Computed values

When a neutral missing Si atom (VSi) (site 3 of 4) in ordered Ge0.375Si0.625 (space group Amm2) (biaxially strained by +1% in the (100) plane ({110} in cubic notation), cell of 32 atoms, germanium-rich conditions) is calculated with DFT-PBEsol, the formation enthalpy is 3.0 eV.